{"compound": "adsorbed chlorine atom on Si-terminated TiSi2(111) (C54 phase) in the presence of 17.6 preadsorbed Si atoms per nm²", "system": "simulation cell of 1.36 nm² in the surface plane", "method": "r²SCAN+rVV10//rev-vdW-DF2", "remark": "the same calculation in rev-vdW-DF2 missed its lab check on clean surfaces; the surface itself rearranges; the layer rearranges into a lower form than its reference; the layer has a lower arrangement that the search missed; the search may have missed a lower arrangement of the layer", "Ead (negative = bound) [eV]": -3.95, "adsorption energy penalty vs. the clean surface (positive = weaker binding) [eV]": -0.63}
{"compound": "gaseous SiCl2(OSiH3)", "system": "name: dichloro(siloxo)silicon", "method": "ωB97X-D3(BJ)", "zero-point vibrational energy (ZPVE) [eV]": 0.927, "min. harmonic vib. freq. [cm^-1]": 20, "ω_max (harmonic) [cm^-1]": 2283}
{"compound": "bare Co(0001) surface", "system": "reaction Ru(EtCp)2 → Ru(EtCp)* + EtCp* (Ru(EtCp)2 = bis(ethylcyclopentadienyl)ruthenium) at a full inhibitor layer of 3-hexyne (bound by hexyne → C6H9* + ½ H2; 3.4 per nm²), lateral cell area: 1.47 nm²", "method": "r²SCAN+rVV10", "remark": "not checked against measurements; a surface atom is drawn up, over an unknown barrier; from a constrained structure, not a true saddle", "transition-state energy relative to the separated reactants [eV]": 5.57, "activation barrier from the adsorbed state [eV]": 6.32, "increase in TS energy caused by the inhibitor, relative to the uninhibited surface, each at its best site [eV]": 6.19}
{"compound": "BaAl2", "space_group": "Fd-3m", "system": "after r2SCAN structural relaxation", "method": "r²SCAN", "ρλ at constant λ [×10⁻¹⁶ Ω m²]": 14.9}
{"compound": "amorphous In-Ga-Zn-O (In:Ga:Zn = 1:3:2)", "system": "O atom (bonded to 3 In and 1 Zn at 1.92 to 2.25 Å), pristine structure from quench run 5", "method": "HSE06 on r²SCAN geometries", "remark": "such values missed their lab check; a learned potential made the glass", "¹⁷O quadrupolar coupling constant C_Q [MHz]": 1.47}
{"compound": "(101) surface of α-cristobalite SiO2 with a single-silanol density of 4.9 nm⁻²", "system": "etch step (*O)2SnF2 + HCl(g) → (*O)SnClF2 + *OH (HCl breaking the Sn-O back bond; once the site has reacted with 1 HF; Sn in place of the reacting Si atom; the site also has a dative bond to *OH), periodic slab with a lateral area of 1.63 nm²", "method": "r²SCAN+rVV10", "remark": "not checked against measurements; a lower adsorbed state, with the proton already passed, may exist", "energy change on adsorption of the intact reactant (negative if bound) [eV]": -0.64}
{"compound": "process e⁻ + SnCl2(NH2) → SnCl2 + NH2⁻ (dissociative attachment, gas phase)", "method": "CCSD(T)//ωB97X-D3(BJ)", "remark": "not checked against measurements", "thermochemical threshold at 0 K [eV]": 0.51}
{"compound": "adatom-bearing Ir(111)", "system": "reaction IrCl2(PMe3)2* → IrCl2(PMe3)2(g) at the added Ir atom (originally bonded to 3 Ir), lateral cell area of 1.59 nm²", "method": "RPBE//r²SCAN+rVV10", "remark": "not checked against measurements; a state may be metastable", "E_des(etch product) [eV]": 1.42}